Calculated properties

LaYCu4 in F-43m (on the lattice of LaYRu4) was studied in r²SCAN, where its DOS near EF (about ±0.2 eV) equals 0.944 states/eV per atom, its ħω_p (directional average) equals 3.999 eV and its orientation-averaged ρλ product equals 10.48 10⁻¹⁶ Ω m².
AuNiHf2 in P4mm (on the lattice of Ti2NiAu) was studied in r²SCAN, where its DOS near EF (about ±0.2 eV) equals 0.490 states/eV per atom, its average band velocity magnitude at EF equals 4.667 10⁵ m/s, its ħω_p (directional average) equals 4.618 eV, its intraband plasma energy for polarisation parallel to the basal plane equals 4.705 eV, its c-axis Drude plasma frequency equals 4.437 eV and its orientation-averaged ρλ product equals 12.24 10⁻¹⁶ Ω m².